Hf2Ge (I4/mcm) by r2SCAN+rVV10 → ωp (E ∥ a) 2.91 eV, plasma frequency along the b axis 2.91 eV, plasma frequency ωp along c 5.14 eV, maximum plasma frequency over all directions 5.14 eV
Ni2Sc3 (R-3, #148) by r2SCAN+rVV10 → ωp (E ∥ a) 1.62 eV, plasma frequency along the b axis 1.62 eV, plasma frequency ωp along c 1.99 eV, maximum plasma frequency over all directions 1.99 eV